With r2SCAN+U, we obtain for Rb₂Mn₃O₄ (#15) a conduction-band density-of-states effective mass of 0.41 mₑ, a Nc at 300 K of 6.7e+18 cm⁻³, a splitting between the lowest CB and the next like-spin CB of 2.00 eV, a valence-band hole effective mass of 3.9 mₑ, a density-of-states mass md* for holes of 6.3 mₑ and an effective valence band density of states (300 K) of 4e+20 cm⁻³. Calculations on Ga4Sb3As (I-42m) with r2SCAN+rVV10 yield a conduction-band density-of-states effective mass of 0.067 mₑ, a Nc at 300 K of 4.3e+17 cm⁻³, an energy separation to the next conduction band of 0.47 eV, a valence-band hole effective mass of 0.31 mₑ, a density-of-states mass md* for holes of 0.99 mₑ and an effective valence band density of states (300 K) of 2.5e+19 cm⁻³. With r2SCAN+rVV10, we obtain for Tl₂PaU₂S₆ (#12) a conduction-band density-of-states effective mass of 4.7 mₑ, a Nc at 300 K of 2.5e+20 cm⁻³, a splitting between the lowest CB and the next like-spin CB of 0.00 eV, a valence-band hole effective mass of 13 mₑ, a density-of-states mass md* for holes of 9.9 mₑ and an effective valence band density of states (300 K) of 7.8e+20 cm⁻³. Calculations on Ca₂ZnSb₂ (#14) with r2SCAN+rVV10 yield a conduction-band density-of-states effective mass of 0.95 mₑ, a Nc at 300 K of 2.3e+19 cm⁻³, an energy separation to the next conduction band of 0.00 eV, a valence-band hole effective mass of 0.36 mₑ, a density-of-states mass md* for holes of 0.54 mₑ and an effective valence band density of states (300 K) of 9.8e+18 cm⁻³. Calculations on CrZrF₆ (#139) with r2SCAN+U yield a conduction-band density-of-states effective mass of 4.8 mₑ, a Nc at 300 K of 2.6e+20 cm⁻³, a splitting between the lowest CB and the next like-spin CB of 0.43 eV, a valence-band hole effective mass of 2.9 mₑ, a density-of-states mass md* for holes of 6.4 mₑ and an effective valence band density of states (300 K) of 4.1e+20 cm⁻³. With r2SCAN+rVV10, we obtain for C₁₁H₁₅Cl₂NO₂ (#4) a conduction-band density-of-states effective mass of 6.5 mₑ, a Nc at 300 K of 4.2e+20 cm⁻³, an energy separation to the next conduction band of 0.13 eV, a valence-band hole effective mass of 14 mₑ, a density-of-states mass md* for holes of 8.5 mₑ and an effective valence band density of states (300 K) of 6.3e+20 cm⁻³. With DFT (r2SCAN), we obtain for AgCuAsO₄ (#82) a conduction-band density-of-states effective mass of 11 mₑ, a Nc at 300 K of 8.9e+20 cm⁻³, a splitting between the lowest CB and the next like-spin CB of 0.69 eV, a valence-band hole effective mass of 3.5 mₑ, a density-of-states mass md* for holes of 5.5 mₑ and an effective valence band density of states (300 K) of 3.3e+20 cm⁻³. Calculations on UI₃Br (#63) with r2SCAN+rVV10 yield a conduction-band density-of-states effective mass of 10 mₑ, a Nc at 300 K of 8.2e+20 cm⁻³, a splitting between the lowest CB and the next like-spin CB of 0.00 eV, a valence-band hole effective mass of 4.0 mₑ, a density-of-states mass md* for holes of 6.7 mₑ and an effective valence band density of states (300 K) of 4.4e+20 cm⁻³. With DFT (r2SCAN), we obtain for Ra₂SrTeO₆ (#225) a conduction-band density-of-states effective mass of 0.38 mₑ, a Nc at 300 K of 5.9e+18 cm⁻³, an energy separation to the next conduction band of 1.55 eV, a valence-band hole effective mass of 3.0 mₑ, a density-of-states mass md* for holes of 12 mₑ and an effective valence band density of states (300 K) of 1e+21 cm⁻³. With r2SCAN+rVV10, we obtain for eriochalcite (CuCl₂·2H₂O) a conduction-band density-of-states effective mass of 20 mₑ, a Nc at 300 K of 2.2e+21 cm⁻³, a splitting between the lowest CB and the next like-spin CB of 0.00 eV, a valence-band hole effective mass of 3.2 mₑ, a density-of-states mass md* for holes of 3.9 mₑ and an effective valence band density of states (300 K) of 1.9e+20 cm⁻³. With r2SCAN+rVV10, we obtain for C₁₇H₁₉ClO (#2) a conduction-band density-of-states effective mass of 7.3 mₑ, a Nc at 300 K of 4.9e+20 cm⁻³, an energy separation to the next conduction band of 0.01 eV, a valence-band hole effective mass of 8.9 mₑ, a density-of-states mass md* for holes of 7.7 mₑ and an effective valence band density of states (300 K) of 5.4e+20 cm⁻³. Calculations on CrPaGe₂O₈ (#119) with r2SCAN+U yield a conduction-band density-of-states effective mass of 4.8 mₑ, a Nc at 300 K of 2.6e+20 cm⁻³, a splitting between the lowest CB and the next like-spin CB of 0.39 eV, a valence-band hole effective mass of 3.7 mₑ, a density-of-states mass md* for holes of 7.6 mₑ and an effective valence band density of states (300 K) of 5.3e+20 cm⁻³. Calculations on CrTi(PO4)3 (P1) with r2SCAN+U yield a conduction-band density-of-states effective mass of 4.4 mₑ, a Nc at 300 K of 2.3e+20 cm⁻³, a splitting between the lowest CB and the next like-spin CB of 0.06 eV, a spin splitting between the conduction band edges of 1.63 eV, a valence-band hole effective mass of 4.4 mₑ and a density-of-states mass md* for holes of 2.9 mₑ. Calculations on Ga2SnTe4 (Cccm) with r2SCAN+rVV10 yield a conduction-band density-of-states effective mass of 0.41 mₑ, a Nc at 300 K of 6.5e+18 cm⁻³, an energy separation to the next conduction band of 0.37 eV, a valence-band hole effective mass of 0.58 mₑ, a density-of-states mass md* for holes of 1.2 mₑ and an effective valence band density of states (300 K) of 3.1e+19 cm⁻³. With r2SCAN+rVV10, we obtain for RhTe₆I₃ (#167) a conduction-band density-of-states effective mass of 0.72 mₑ, a Nc at 300 K of 1.5e+19 cm⁻³, an energy separation to the next conduction band of 0.33 eV, a valence-band hole effective mass of 0.52 mₑ, a density-of-states mass md* for holes of 2.6 mₑ and an effective valence band density of states (300 K) of 1.1e+20 cm⁻³. Calculations on Ba2TiTe4 (P21/m) with r2SCAN+rVV10 yield a conduction-band density-of-states effective mass of 3.2 mₑ, a Nc at 300 K of 1.4e+20 cm⁻³, an energy separation to the next conduction band of 0.05 eV, a valence-band hole effective mass of 0.75 mₑ, a density-of-states mass md* for holes of 2.2 mₑ and an effective valence band density of states (300 K) of 8.2e+19 cm⁻³. Calculations on Rb₄Ac₃BiS₈ (#166) with r2SCAN+rVV10 yield a conduction-band density-of-states effective mass of 0.76 mₑ, a Nc at 300 K of 1.7e+19 cm⁻³, an energy separation to the next conduction band of 0.00 eV, a valence-band hole effective mass of 2.1 mₑ, a density-of-states mass md* for holes of 7.6 mₑ and an effective valence band density of states (300 K) of 5.2e+20 cm⁻³. With r2SCAN+rVV10, we obtain for CuAt (I4/m) a conduction-band density-of-states effective mass of 0.71 mₑ, a Nc at 300 K of 1.5e+19 cm⁻³, an energy separation to the next conduction band of 2.30 eV, a valence-band hole effective mass of 0.63 mₑ, a density-of-states mass md* for holes of 3.2 mₑ and an effective valence band density of states (300 K) of 1.4e+20 cm⁻³. With DFT (r2SCAN), we obtain for CrCoRuAl (#216) a conduction-band density-of-states effective mass of 5.6 mₑ, a Nc at 300 K of 3.4e+20 cm⁻³, a splitting between the lowest CB and the next like-spin CB of 0.16 eV, a valence-band hole effective mass of 1.2 mₑ, a density-of-states mass md* for holes of 2.5 mₑ and an effective valence band density of states (300 K) of 9.9e+19 cm⁻³. Calculations on Sr₆MnN₅ (#193) with DFT (r2SCAN) yield a conduction-band density-of-states effective mass of 6.1 mₑ, a Nc at 300 K of 3.7e+20 cm⁻³, a splitting between the lowest CB and the next like-spin CB of 0.00 eV, a valence-band hole effective mass of 31 mₑ, a density-of-states mass md* for holes of 12 mₑ and an effective valence band density of states (300 K) of 1.1e+21 cm⁻³. Calculations on silver aluminum selenide (#156) with DFT (r2SCAN) yield a conduction-band density-of-states effective mass of 0.18 mₑ, a Nc at 300 K of 1.9e+18 cm⁻³, an energy separation to the next conduction band of 2.78 eV, a valence-band hole effective mass of 0.63 mₑ, a density-of-states mass md* for holes of 2.7 mₑ and an effective valence band density of states (300 K) of 1.1e+20 cm⁻³. With r2SCAN+U, we obtain for Na2MnCrF7 (P3121) a conduction-band density-of-states effective mass of 7.7 mₑ, a Nc at 300 K of 5.3e+20 cm⁻³, a splitting between the lowest CB and the next like-spin CB of 0.00 eV, a spin splitting between the conduction band edges of 0.17 eV, a valence-band hole effective mass of 46 mₑ and a density-of-states mass md* for holes of 15 mₑ. Calculations on Rb₂HoTmS₄ (#10) with r2SCAN+rVV10 yield a conduction-band density-of-states effective mass of 1.2 mₑ, a Nc at 300 K of 3.5e+19 cm⁻³, an energy separation to the next conduction band of 0.00 eV, a valence-band hole effective mass of 0.87 mₑ, a density-of-states mass md* for holes of 1.7 mₑ and an effective valence band density of states (300 K) of 5.7e+19 cm⁻³. Calculations on LiScCr2O8 (I-4m2) with DFT (r2SCAN) yield a conduction-band density-of-states effective mass of 1.1 mₑ, a Nc at 300 K of 2.8e+19 cm⁻³, an energy separation to the next conduction band of 0.50 eV, a valence-band hole effective mass of 4.4 mₑ, a density-of-states mass md* for holes of 5.2 mₑ and an effective valence band density of states (300 K) of 3e+20 cm⁻³. Calculations on Li₃Sc₂USe₆ (#12) with DFT (r2SCAN) yield a conduction-band density-of-states effective mass of 1.2 mₑ, a Nc at 300 K of 3.2e+19 cm⁻³, a splitting between the lowest CB and the next like-spin CB of 0.27 eV, a valence-band hole effective mass of 11 mₑ, a density-of-states mass md* for holes of 12 mₑ and an effective valence band density of states (300 K) of 1e+21 cm⁻³. With DFT (r2SCAN), we obtain for Ce₆MnSi₂S₁₄ (#143) a conduction-band density-of-states effective mass of 5.8 mₑ, a Nc at 300 K of 3.5e+20 cm⁻³, a splitting between the lowest CB and the next like-spin CB of 0.00 eV, a spin splitting between the conduction band edges of 0.26 eV, a density-of-states mass md* for holes of 24 mₑ and an effective valence band density of states (300 K) of 3e+21 cm⁻³. With DFT (r2SCAN), we obtain for Cs3Al2H9 (P63/mmc) a conduction-band density-of-states effective mass of 0.83 mₑ, a Nc at 300 K of 1.9e+19 cm⁻³, an energy separation to the next conduction band of 0.00 eV, a valence-band hole effective mass of 3.7 mₑ, a density-of-states mass md* for holes of 6.5 mₑ and an effective valence band density of states (300 K) of 4.2e+20 cm⁻³. With r2SCAN+rVV10, we obtain for Ba₂Ca₃Bi₄ (#14) a conduction-band density-of-states effective mass of 1.2 mₑ, a Nc at 300 K of 3.2e+19 cm⁻³, an energy separation to the next conduction band of 0.08 eV, a valence-band hole effective mass of 0.56 mₑ, a density-of-states mass md* for holes of 1.0 mₑ and an effective valence band density of states (300 K) of 2.7e+19 cm⁻³. With r2SCAN+rVV10, we obtain for Fr₂PuO₃ (#36) a conduction-band density-of-states effective mass of 20 mₑ, a Nc at 300 K of 2.2e+21 cm⁻³, a splitting between the lowest CB and the next like-spin CB of 0.19 eV, a valence-band hole effective mass of 4.7 mₑ, a density-of-states mass md* for holes of 11 mₑ and an effective valence band density of states (300 K) of 9.3e+20 cm⁻³. Calculations on RbMnTiSe₃ (#11) with r2SCAN+rVV10 yield a conduction-band density-of-states effective mass of 2.8 mₑ, a Nc at 300 K of 1.2e+20 cm⁻³, a splitting between the lowest CB and the next like-spin CB of 0.00 eV, a valence-band hole effective mass of 4.8 mₑ, a density-of-states mass md* for holes of 8.5 mₑ and an effective valence band density of states (300 K) of 6.2e+20 cm⁻³. With r2SCAN+rVV10, we obtain for SrSn2S3 (P21/c) a conduction-band density-of-states effective mass of 0.82 mₑ, a Nc at 300 K of 1.9e+19 cm⁻³, an energy separation to the next conduction band of 0.00 eV, a valence-band hole effective mass of 0.31 mₑ, a density-of-states mass md* for holes of 0.29 mₑ and an effective valence band density of states (300 K) of 4e+18 cm⁻³. Calculations on Zr2CoRhSb2 (Pm) with DFT (r2SCAN) yield a conduction-band density-of-states effective mass of 1.9 mₑ, a Nc at 300 K of 6.5e+19 cm⁻³, an energy separation to the next conduction band of 0.14 eV, a valence-band hole effective mass of 0.95 mₑ, a density-of-states mass md* for holes of 1.5 mₑ and an effective valence band density of states (300 K) of 4.5e+19 cm⁻³.